According to HSE, AlNbO4 (P2/c) has a density of 5.107 g/cm³, a mean distance to the nearest neighbour of 1.887 Å, a lattice constant a of 4.528 Å, a lattice constant b of 5.441 Å, a lattice constant c of 4.855 Å and a β of the conventional cell of 91.66 °.